amorphous InGaZnO4 (cooled at 3 K/ps), O atom (bonded to 2 In and 1 Zn; 3.45 Å from the defect) at an O vacancy (charge +2; the missing O was bonded to 1 In, 1 Ga and 2 Zn; nearest metals Zn at 2.1 Å, Zn at 2.3 Å, In at 2.5 Å, Zn at 3.0 Å and Ga at 3.1 Å) | r2SCAN meta-GGA (remark: such values missed their lab check; a learned potential made the glass; includes a lasting rearrangement of the glass) | quadrupole coupling C_Q of ¹⁷O 4.94 MHz | field-gradient asymmetry η 0.33